First-principles data

[PBEsol ΔSCF on r2SCAN+rVV10 geometries] amorphous InGaZnO4 with 6.9 OH per nm², surface O atom (bonded to Ga and In, and to Mo of the adsorbate; 2.0 Å below the adsorbate-free surface's top heavy atom) beside intact adsorbed MoO2Cl2, coverage 0.86 per nm² (remark: its lab check passed, but had no case like this; one small patch, and a learned potential made the glass; the surface is metastable, as it has a lower form; partly dissociated, with a bond stretched by over 18%; at best metastable, as a reacted form is lower; a bond of the surface opens): O 1s XPS binding energy referred to the vacuum level of the surface before adsorption and calibrated to a single measured peak = 535.42 eV, XPS chemical shift of O 1s from the substrate component = 0.77 eV
[DFT-PBEsol] Q³ α-cristobalite SiO2(101) surface (4.9 SiOH nm⁻²), band of the bend of OH bonded to Si (mixed with the Si-O stretch of OH bonded to Si; one mode per cell) at the reacting site before the step O-SiH3* + H2O → O-SiH2(OH)* + H2 (earlier: SiH3(NiPr2) binds at O-H and loses NiPr2 as HNiPr2), 1.6 nm² surface cell (remark: such values missed their lab check in r2SCAN+rVV10): harmonic frequency = 869 1/cm
[r2SCAN on r2SCAN+rVV10 geometries] Cl-terminated Si(100)-(2×1) (one Cl per dimer atom), surface Si atom (bonded to Cl and 2 Si, and to C of the adsorbate; 1.8 Å below the adsorbate-free surface's top heavy atom) beside reacted MeCHO (inserted into a surface Si-Si bond), surface coverage 0.85 nm⁻² (remark: other products may be lower): Q_Bader of Si (ground state) = 1.39 e, final-state partial charge on Si from Bader analysis, including the charge of the core hole = 0.21 e
[optB88-vdW//r2SCAN+rVV10] Ru(0001), with a quarter layer of O in hcp hollows (2×2), tetrakis(dimethylamido)hafnium adsorbed, 1.01 nm² cell (remark: not checked against measurements; crowded by its periodic images): E_ads of the molecule (negative = bound) = -2.86 eV
[PBEsol ΔSCF on r2SCAN+rVV10 geometries] OH-terminated m-HfO2(-111) (terminal OH: 2.3 nm⁻², bridging OH: 2.3 nm⁻²), Ru atom (in C5H5Ru; bonded to 5 C, and to 3 O and Hf of the surface) of the adsorbed product of the step O-H* + RuCp2 → O-Ru(C5H5)* + CpH, surface coverage 0.76 nm⁻² (remark: its lab check passed, but had no case like this; its calibration, in a metal, may not carry over; the product may have lower forms; less sure for a transition metal in a compound): Ru 3d5/2 XPS binding energy referred to the vacuum level of the surface before adsorption and calibrated to a single measured peak = 285.78 eV
[DFT-r2SCAN] 4H-silicon carbide, W interstitial defect (W(i)), 4H, neutral charge state: smallest eigenvalue of the on-site force-constant matrix of W = 26.4 eV/Å², on-site force constant of W along the intermediate principal axis = 52.5 eV/Å², maximum principal value of the onsite force-constant tensor Φ_ii of the tungsten atom = 52.5 eV/Å²
[DFT-PBEsol] polar Pca2₁ Hf0.5Zr0.5O2 containing Sr on 6.25% of cation sites together with compensating O-site vacancies on 3.12% of O sites, (111) film, ε_xx = ε_yy = +2%, single SQS cell (Hf15Zr15Sr2O62) (remark: not checked against measurements; the polar phase is strongly distorted; the atoms moved further after the cell was relaxed, which leaves some stress): theoretical bandgap (counting any defect levels) = 3.73 eV